DFT results

At the HSE06 level, vacancy-assisted diffusion of substitutional N on O sites in rutile SnO2 (path: the lowest for long-range travel along one line, charge +1) (remark: not checked against measurements) shows a migration barrier E_m of 2.12 eV.

At the ωB97M-V without VV10//ωB97X-D3(BJ) level, gaseous NiCp (name: (cyclopentadienyl)nickel) (remark: not checked against measurements) shows a static electronic polarizability (α_xx + α_yy + α_zz)/3 of 11.5 Å3.

According to LAK on r2SCAN geometries, an O atom (bonded to 1 Ga and 2 Zn at 1.81 to 1.95 Å) (the lower in coupling of 2 such) in amorphous ternary oxide containing gallium and zinc in a mole ratio of 1 to 2 (defect-free, quenched sample 1) (remark: such values missed their lab check; a learned potential made the glass; the sign means little, as η is near 1) has a ¹⁷O QCC (C_Q) of 3.75 MHz.

At the PBE0-D3(BJ) on r2SCAN+rVV10 geometries level, the reaction P-O + NH3 → P-NH2 + H-O of one molecule with one P-O bond in BPSG with an atomic ratio B:P:Si = 3:2:14 (modeled as Si28B6P4O75) (at one 1.56 Å bond picked as typical, with the attacked P bonded to 4 O, and the leaving O to 1 P and 1 Si at an angle of 151° to the bond) (remark: the glass is a bond-switching model; the highest of 2 saddles; the H passes by way of another atom; a higher saddle may lie on the way) shows a calculated Γ-point band gap of the cell at the transition state of 6.93 eV.

According to LDA, tetragonal P42/nmc HfO2 with Ce substituting 6.25% of the cations (clamped to the polar phase's (111) plane at 0% biaxial strain, in its own lowest orientation, one quasi-random Hf30Ce2O64 cell) (remark: not checked against measurements) has a shortest cell edge in the pseudocubic setting of 5.024 angstrom, an intermediate pseudocubic lattice parameter of 5.031 angstrom and a longest pseudocubic lattice constant of 5.130 angstrom.

According to PBEsol on r2SCAN+rVV10 geometries, a capacitor at V = 0 (film: wurtzite GaN (0001), both electrodes: HfN (111) with N termination) (8 cation planes thick, rock-salt HfN strained to fit the film, abrupt single-domain model) (remark: not checked against measurements; an electrode reconstructed; sensitive to the k-mesh; a band edge is near the Fermi level in r2SCAN+rVV10, so carriers may spill into the film) has a through-thickness electric field in the film (positive along P, negative against it) of 1.7 MV/cm.

At the a mean-field microkinetic model on rev-vdW-DF2 (worse than guessing on published processes) level, thermal ALD of Mo on Mo(321) from Mo(C6H6)2, then O2 (doses: 10 Pa for 2 s then 100 Pa for 10 s, with 5 s purges) (remark: this model missed its lab check; every site acts as a step edge in the model; the precursor already loosens a ligand as it lands; the model has no sink for the precursor's carbon, so any that stays limits growth; saturation is unsure, as dense layers rebuild the surface; no growth of Mo, with solid MoO2 favoured; that may be false, as this functional puts deposition too far uphill; the lack of growth may be false, as a ligand can't leave in the model) shows a net Mo atom uptake per ALD cycle at 100 °C of 0.00 atoms/nm², a net Mo atom uptake per ALD cycle at 200 °C of 0.00 atoms/nm² and a net Mo atom uptake per ALD cycle at 300 °C of 0.00 atoms/nm².

According to DD-PBE0, H interstitial in amorphous In-Ga-Zn-O (In:Ga:Zn = 1:1:4) (156-atom sample no. 2, Fermi level at the conduction band minimum, against ½H2) (remark: a learned potential made the glass; not checked against measurements) has an E_f at the most stable site (q = +1) of -0.90 eV and a lowest formation energy over sites at charge -1, considering only hydride configurations at -1 of 0.34 eV.

At the r2SCAN with semicore states level, an In atom (bonded to 6 O at 2.13 to 2.43 Å) in a-InGaZnO4 (low density, 4.75 g/cc) (defect-free, quenched sample 3) (remark: such values missed their lab check, which had only other elements; a learned potential made the glass; the sign means little, as η is near 1) shows a ¹¹⁵In NMR quadrupolar coupling parameter C_Q of -106 MHz.

According to scalar-relativistic r2SCAN, a two-atom system of uncharged In and I in free space (lowest electronic state found, the interaction energy over the bare nuclei's repulsion) (remark: not checked against measurements) has a screening function Φ(R = 2.4 Å) of -0.000190.

At the CCSD(T) with measured sublimation enthalpies and rev-vdW-DF2's formation energy of the solid level, the reaction Ni(dmap)2(g) + 1/2 Si2Cl6(g) → NiSi(s) + CH3N(CH3)CH2C(CH3)O(g) + CH3NCH2(g) + 3/2 C2H2(g) + 3 HCl(g) + H2O(g) (dmap: 1-dimethylamino-2-propoxide) shows a change in enthalpy on reaction, ΔH, at 298 K of 6.20 eV.

At the HSE06 on r2SCAN geometries level, an O atom (bonded to 1 In and 2 Zn; to 1 In and 3 Zn without the defect; 3.48 Å from the defect) at an O vacancy holding two H (charge +2; as one H on metal and a hydroxyl; the missing O was bonded to 1 In, 1 Ga and 2 Zn; nearest metals Ga at 1.9 Å, Zn at 2.0 Å, Zn at 2.2 Å, In at 3.1 Å and Ga at 3.5 Å) in amorphous In-Ga-Zn-O (In:Ga:Zn = 1:3:6) (remark: such values missed their lab check; a learned potential made the glass; the sign means little, as η is near 1) shows a ¹⁷O QCC (C_Q) of -5.01 MHz.

According to scalar-relativistic LDA, a two-atom system of uncharged Fe and Hg in free space (lowest electronic state found, head-on collision, by centre-of-mass energy) (remark: not checked against measurements) has a classical turning point at 1 eV of 2.031 angstrom, a classical turning point at 3 eV of 1.882 angstrom, a classical turning point at 10 eV of 1.652 angstrom, a classical turning point at 30 eV of 1.402 angstrom, a classical turning point at 100 eV of 1.119 angstrom and a classical turning point at 300 eV of 0.877 angstrom.

According to PBEsol, the band of the umbrella of CH3 bonded to N (3 modes per cell) at the reacting site after the step N-H* + Hf(NEtMe)4 → N-Hf(NEtMe)3* + HNEtMe on α-cristobalite SiO2(101) slab bearing 4.9 NH2 per square nanometer of surface (1.6 nm² cell) (remark: such values missed their lab check in r2SCAN+rVV10; one of several forms of this termination; the product may have lower forms) has an intensity-weighted mean harmonic frequency of 1370 cm⁻¹.

According to DD-r2SCAN, Pt incorporated on the Hf sublattice in ordered Hf0.5Zr0.5O2 (Pc) (net spin 1 μB at charge -1 and 0 μB at charge -2, in a metastable form at charge -2) has a generalised configuration coordinate offset ΔQ between the -1 and -2 charge states of 4.04 amu^½ Å and a peak atomic displacement for the -1/-2 charge-state pair of 0.63 angstrom.

At the r2SCAN + SOC level, LuAlSi (Cmcm) (r2SCAN structure, axes a < c < b) shows a mean Fermi velocity v_F of 7.69 ×10⁵ m/s.